First-principles data

Within r²SCAN, ordered AlAs₀.₅P₀.₅ (space group P3m1) (P3m1 atomic arrangement with 33% mixed pairs) (remark: doubtful: it includes the strain energy of another functional's geometry) is found to have an energy of formation of -0.68 eV/atom.

Within DFT-LDA, YLiS₂O₈ (space group Amm2) (10 GPa) is found to have a lattice constant a of 6.366 Å, a lattice constant b of 6.489 Å, a lattice constant c of 5.895 Å, a density of 3.927 g/cm³ and a mean distance to the nearest neighbour of 1.566 Å.

GaAlInP₃ (space group P3m1) (P3m1 atomic arrangement with 33% mixed pairs) was studied in PET-OMAD-S+D3(BJ) (machine-learned potential), where its volume equals 21.3 Å³/atom.

Within r²SCAN, SrSnO3 (space group P4/mbm) (remark: doubtful: it includes the strain energy of another functional's geometry) is found to have an energy relative to the Pm-3m structure of -19.99 meV/atom.

GeSb (space group Pm-3m) was studied in PET-OMAD-S (machine-learned potential), where its volume equals 22.2 Å³/atom.

Within MACE-MPA-0 (machine-learned potential), ζ-Nb₄C₃ is found to have a volume of 12.6 Å³/atom.

NbRu₂Pt (space group Fm3̄m) was studied in RPBE (remark: without LO-TO splitting), where its top optical phonon equals 137 cm-1.

Within GGA-PBE, Sr₂TiRuO₆ (space group P4/mmm) (10 GPa) is found to have a lattice constant a of 3.866 Å, a lattice constant c of 7.804 Å, a density of 5.982 g/cm³, a mean distance to the nearest neighbour of 2.087 Å and a mean distance from the Ti site to its 6 nearest neighbours of 1.929 Å.